First-principles data

Compound & Symmetry & System & Functional & Remark & Result \\
\hline
cubic ZrC(111) & Fm$\bar{3}$m & 16.3 Å slab, with a stepped cut in a cell of 6.66 × 6.66 Å at 60°, for the Zr atom 1.35 Å below the outermost atom & DFT (r2SCAN) & may depend on the slab's thickness; r2SCAN probably overstates the clean faces' magnetism; the clean faces are a reconstruction, which may need heat to form & QTAIM atomic charge 1.64 e; magnetic moment on the atom 0.08 μ_B \\
cubic HfC(111) & Fm$\bar{3}$m & 16.1 Å slab, with a stepped cut in a cell of 6.56 × 6.56 Å at 60°, on one of the slab's two faces, for the Hf atom 1.79 Å below the outermost atom & DFT (r2SCAN) & r2SCAN probably overstates the clean faces' magnetism; may depend on the slab's thickness & QTAIM atomic charge 1.69 e; minimum Hf-C distance 2.239 angstrom; magnetic moment on the atom 0.22 μ_B \\
hexagonal MoC(0001) & P$\bar{6}$m2 & WC-type structure, 16.9 Å slab, with a stepped cut in a cell of 5.82 × 5.82 Å at 60°, on one of the slab's two faces, for the Mo atom 1.33 Å below the outermost atom & DFT (r2SCAN) & - & QTAIM atomic charge 0.99 e; minimum Mo-C distance 2.102 angstrom \\
SrTiO3 & Pm-3m & (111) surface, cubic perovskite structure, 15.8 Å slab, with a stepped cut in a cell of 5.52 × 9.57 Å, for the O atom 0.65 Å below the outermost atom & DFT (r2SCAN) & in r2SCAN the structure is unstable, or nearly so, even before it's strained; may depend on the slab's thickness & QTAIM atomic charge -1.23 e; minimum O-Ti distance 1.765 angstrom \\
VC & Fm-3m & (110) surface, 16.1 Å slab, with a stepped cut in a cell of 4.14 × 5.86 Å, for the V atom 1.52 Å below the outermost atom & DFT (r2SCAN) & r2SCAN probably overstates the clean faces' magnetism; the slab has begun to turn into another phase & QTAIM atomic charge 1.52 e; minimum V-C distance 1.938 angstrom \\
BaTiO3 & P4mm & (110) surface, tetragonal perovskite structure, 16.8 Å slab, a cut that shares one atomic plane's atoms between the two sides, with O outermost on both sides, reconstructed in a cell of 6.96 × 6.96 Å at 107°, for the Ti atom 0.94 Å below the outermost atom & DFT (r2SCAN) & in r2SCAN the structure is unstable, or nearly so, even before it's strained; may depend on the slab's thickness & QTAIM atomic charge 2.18 e; minimum Ti-O distance 1.76 angstrom \\